Computed values

Compound; Symmetry; System; Method; Result
Y2Cu3Zn; Cm; -; PBEsol; "lowest optical phonon at the zone centre (negative if imaginary) 90.35 cm⁻¹; electron-phonon coupling constant λ 0.475; electrons' mean free path at 300 K 4.227 nm"
Ga4Al2PSb5; P3m1; -; SevenNet-0 (machine-learned potential); lowest optical phonon at the zone centre (negative if imaginary) 26.88 cm⁻¹
InGa3Te3S; P3m1; at 2 gigapascals; MACE-MPA-0+D3(BJ) (machine-learned potential); lowest optical phonon at the zone centre (negative if imaginary) 26.03 cm⁻¹
AgAl2AsSe2; I-4m2; -; vdW-DF-C09; lowest optical phonon at the zone centre (negative if imaginary) 39.78 cm⁻¹
rhombohedral tungsten disulphide; -; -; rVV10; lowest optical phonon at the zone centre (negative if imaginary) 280.4 cm⁻¹
SrO2 (strontium peroxide); Pa-3; -; LDA; "lowest optical phonon at the zone centre (negative if imaginary) 67.22 cm⁻¹; mean electronic relative permittivity 3.318; long-wavelength refractive index (mean over directions) 1.822; birefringence (extraordinary less ordinary index) 0.000"
Ga2Al2Te3Se3; Cm; on the lattice of Ga2Al2Te3S3; r2SCAN+rVV10; lowest optical phonon at the zone centre (negative if imaginary) 39.70 cm⁻¹
SnBi2Se2Te2; R3m; -; GFN1-xTB (tight binding); lowest optical phonon at the zone centre (negative if imaginary) 29.91 cm⁻¹